Simulation summary

ωB97X-D3(BJ) predicts that gaseous ZnCl2(C2H4)⁻ (doublet, anion of: dichloro(ethylene)zinc) has a ZPE correction of 1.417 eV.

HSE06 on r²SCAN+rVV10 geometries predicts that a SnSe2 monolayer on a polar single-layer CuInP2Se6 substrate (√3×√3 on 1×1 cells, rotated by 30°, the polar layer strained to fit, the polar layer's dipole towards SnSe2, which lies on its side with the Cu) (remark: not checked against measurements) has a computed E_g of 1.26 eV.

GGA-PBEsol predicts that polar orthorhombic (Pca21) HfO2 ((001) film at -3% biaxial strain, uniform polarization reversal with the polar and spacer layers swapping roles) (remark: not checked against measurements) has an activation barrier for ferroelectric switching of 84.5 meV per formula unit and a spontaneous polarization P_s (half the switched charge along c) of 63.6 μC/cm2.

HSE06 on r²SCAN+rVV10 geometries gives wurtzite GaN with Lu on 16.7% of the cation sites ((0001) film at 0% biaxial strain, one quasi-random Ga40Lu8N48 cell) (remark: this method missed its lab check) a computed E_g (counting any defect levels) of 3.26 eV.

r²SCAN on r²SCAN+rVV10 geometries gives a Sn atom (bonded to 4 N) of intact adsorbed Sn(NMe2)4 on clean Si(100)-p(2×2) surface with asymmetric dimers (coverage 0.85 per nm²) (remark: at best metastable, as a reacted form is lower) a Bader charge on Sn in the ground state of 1.91 e.

r²SCAN gives an O atom (bonded to 2 In and 1 Zn at 1.91 to 2.07 Å) in amorphous In-Ga-Zn-O (In:Ga:Zn = 2:2:1) (defect-free, quenched sample 5) (remark: such values missed their lab check; a learned potential made the glass; the sign means little, as η is near 1) an oxygen-17 quadrupolar coupling C_Q of 4.07 MHz and a quadrupole asymmetry parameter η of 0.94.

PBE0-D3(BJ) on r²SCAN+rVV10 geometries gives the reaction Si-O + H2O → Si-OH + H-O of one molecule with one Si-O bond in Y2Si2O7 (amorphous) (at the bond with the lowest transition state found) (remark: barely checked against measurements; a learned potential made the glass; probably about 0.2 eV too low, to judge by coupled cluster on molecules; the search is unsure in glasses with a metal; the molecule may have easier ways to react; the attacked bond doesn't fully break; a higher saddle may lie on the way; includes the molecule's move from another atom, where it may react more easily) an activation barrier ΔE‡ referenced to the molecule's most stable precursor state at the bond of 0.94 eV.

r²SCAN predicts that MoSi2 (space group I4/mmm) (C11b structure, under a constant hydrostatic pressure of 8 GPa, in tension along [100], other stresses relaxed, stress and strain counted from the hydrostatic state) (remark: past the first instability in r2SCAN) has a relative change in volume ΔV/V_0 under 15% tensile strain of 8.8 %, a relative change in volume ΔV/V_0 under 16% tensile strain of 9.2 %, a relative change in volume ΔV/V_0 under 17.5% tensile strain of 9.2 % and a relative change in volume ΔV/V_0 under 20% tensile strain of 8.0 %.

LAK predicts that NiHf2 (space group I4/mcm) (r2SCAN structure) has a ρλ along the a axis at constant λ of 38.6 ×10⁻¹⁶ Ω m², a c-axis ρ₀λ figure of merit in the constant-mean-free-path approximation of 24.5 ×10⁻¹⁶ Ω m² and a resistivity times electron mean free path (same λ for all states, from the directional mean of the conductivity) of 32.4 ×10⁻¹⁶ Ω m².

r²SCAN gives an O atom (bonded to 2 In, 1 Ga and 1 Zn; 2.90 Å from the defect) at an O vacancy holding one H (charge +1; as H on metal; the missing O was bonded to 2 In, 1 Ga and 1 Zn; nearest metals Zn at 1.9 Å, In at 2.2 Å, Ga at 2.4 Å, In at 2.6 Å and Zn at 3.1 Å) in amorphous In-Ga-Zn-O (In:Ga:Zn = 2:1:2) (remark: such values missed their lab check; a learned potential made the glass) an oxygen-17 quadrupolar coupling C_Q of -1.96 MHz and a quadrupole asymmetry parameter η of 0.39.

transition-state theory on r²SCAN+rVV10 predicts that bis(2,4-dimethylpentadienyl)ruthenium adsorbed on a full inhibitor layer of acetylacetone (enol) (bound by Hacac → C5H7O2* + ½ H2; 2.5 per nm²), less one molecule per cell, on pristine Ru(0001) (1.57 nm² cell) (remark: not checked against measurements; with estimated vibrations) has an E_a(molecular desorption, 250 °C) in the Arrhenius rate law of 0.98 eV, a log10 A (s⁻¹), molecular desorption, 250 °C of 18.9, a decadic logarithm of the molecular desorption rate constant in s⁻¹ at 150 °C of 7.3, a decadic logarithm of the molecular desorption rate constant in s⁻¹ at 250 °C of 9.5 and a decadic logarithm of the molecular desorption rate constant in s⁻¹ at 350 °C of 11.0.

PBEsol on r²SCAN geometries predicts that shear displacement of 1/6[11-2] across the (111) slip plane in C (space group Fd-3m) (in the glide set, under 3% compressive strain along the plane's normal, counting the work against that constant stress) (remark: not checked against measurements) has an unstable stacking fault energy γ_usf with relaxation only normal to the slip plane of 6008 mJ/m² and a generalized stacking fault energy (GSFE) at the end of the slip path, relaxed only normal to the fault plane of 498 mJ/m².

r²SCAN predicts that a Ga atom (neighbours O at 1.84, 1.86 and 1.95 Å; nearest metal Zn at 2.83 Å; 1.81 Å from the defect) with the most spin in its sphere at an O vacancy (charge +1; the missing O was bonded to 1 Ga and 2 Zn; nearest metals Ga at 1.8 Å, Zn at 2.0 Å, Zn at 2.8 Å, Zn at 3.0 Å and Zn at 3.3 Å) in amorphous In-Ga-Zn-O (In:Ga:Zn = 2:1:1) (remark: a learned potential made the glass; this form is never the stable one in HSE06) has a s-orbital spin population in the atom's PAW sphere of 0.116 electrons, a l = 1 projected spin population in the atom's PAW augmentation sphere of 0.121 electrons and a d-projected spin population within the atomic PAW sphere of 0.004 electrons.

LAK on r²SCAN geometries gives a Zn atom (bonded to 4 O; 3.43 Å from the defect) at interstitial H (charge -1; as a hydroxyl; nearest metals Zn at 2.6 Å, Zn at 2.7 Å, In at 2.7 Å, Ga at 3.1 Å and Ga at 3.3 Å) in a-InGaZnO4 (remark: such values missed their lab check; a learned potential made the glass; metals trap two of the electrons, and in HSE06 such forms are almost never as stable as charge +1; includes a lasting rearrangement of the glass) a nuclear quadrupole coupling constant C_Q of ⁶⁷Zn of 24.7 MHz.

CCSD(T)//ωB97X-D3(BJ) predicts that the dissociative attachment process e + BCl(OH)2 → Cl + B(OH)2⁻ in the gas phase (remark: not checked against measurements) has a thermochemical threshold at 0 K of 4.63 eV.

r²SCAN+rVV10 gives Mg/Zr co-substituted wurtzite GaN with cation-site fractions of 8.33% Mg and 8.33% Zr ((0001) film at -2% biaxial strain, one quasi-random Ga40Mg4Zr4N48 cell, single domain) (remark: not checked against measurements) a stiffness coefficient C11 of 347 GPa, a stiffness coefficient C12 of 161 GPa, a stiffness coefficient C13 of 116 GPa, a stiffness coefficient C33 of 362 GPa and a stiffness coefficient C44 of 77 GPa.